Simulation summary

According to r2SCAN on r2SCAN+rVV10 geometries, intact adsorbed H2O on monoclinic HfO2(-111) fluorinated to 18.3 F atoms/nm² (adsorbed at an areal density of 0.76/nm²) (remark: the surface is metastable, as it has a lower form; a bond of the surface opens) has a ΔE_vac relative to the adsorbate-free surface of -0.37 eV.